Task: estimate the r2SCAN+rVV10 with HSE06 band edges result for CuPd(110) deposited on rock salt-type NaF(001).
Answer: electron barrier 4.45 eV

Task: estimate the r2SCAN+rVV10 result for V2AlC(0001) (P63/mmc) covered by Li(110) (Im-3m).
Answer: work of separation 2.12 J/m², shortest distance across 2.66 Å and contact potential -1.67 eV

Task: estimate the hybrid DFT (HSE06) result for ordered GeTe0.75Se0.25 in P2/c, no. 13.
Answer: complexity factor of the electrons in HSE06 8.9, electron mass in HSE06, in the lightest direction 0.05 mₑ, electron mass in HSE06, in the heaviest direction 1.11 mₑ, least vertical distance from the electrons' band to the next, near its edge, in HSE06 0.01 eV, assured complexity factor of the electrons in HSE06 6.8 and assured density-of-states mass of the electrons in HSE06 0.40 mₑ

Task: estimate the r2SCAN+rVV10 result for Fm-3m Ca(110) on P63/mmc CaIn2P2(10-10), fit 2 (remark: this method failed a lab check: work of separation).
Answer: work of separation 1.64 J/m²

Task: estimate the r2SCAN+rVV10 result for Ag3PS4(010) (Pmn21) covered by MoP(10-10) (P-6m2).
Answer: shortest distance across 2.28 Å and interface dipole 0.499 eV

Q: What does r2SCAN+rVV10 give for MoS2(0001) (P63/mmc) covered by MgB9N(0001) (R-3m)?
A: The work of separation is 0.746 J/m², the shortest distance across is 1.98 Å and the interface dipole is -0.254 eV.

Task: estimate the r2SCAN+rVV10 result for P-43m Cu3NbSe4(110) on I-42d CuInS2(110).
Answer: work of separation 0.718 J/m², shortest distance across 2.18 Å and interface dipole -0.196 eV

Task: estimate the r2SCAN+rVV10 result for BaSnO3(100) (Pm-3m) covered by ScPd3(100) (Pm-3m) (remark: this method failed a lab check: work of separation).
Answer: work of separation 2.64 J/m²

Q: What does r2SCAN+rVV10 give for KN3(100) (I4/mcm) covered by CdS(10-10) (P63mc)?
A: The work of separation is 0.337 J/m², the shortest distance across is 2.40 Å and the interface dipole is 1.21 eV.

Task: estimate the r2SCAN+rVV10 with HSE06 band edges result for MoS2(0001) (R3m)/MoTe2(0001) (P63/mmc).
Answer: valence offset (film less substrate) -0.312 eV and conduction offset (film less substrate) -0.110 eV
In experiments on the interface of MoTe2 with MoS2, the valence band offset is 0.9 eV (in size, atomically thin van der Waals heterostructure, XPS and UV-Vis absorption) and the conduction band offset is 0.46 eV (in size, atomically thin van der Waals heterostructure, XPS and UV-Vis absorption).

Q: What does r2SCAN+rVV10 give for F-43m ZnS(110) on R-3c Cr2O3(01-12)?
A: The work of separation is 0.584 J/m², the shortest distance across is 2.04 Å and the interface dipole is 0.385 eV.

Task: estimate the r2SCAN+rVV10 with HSE06 band edges result for HfS2(0001) (P-3m1)/Ag2BaGeS4(110) (I-42m).
Answer: valence offset (film less substrate) -1.27 eV and conduction offset (film less substrate) -1.06 eV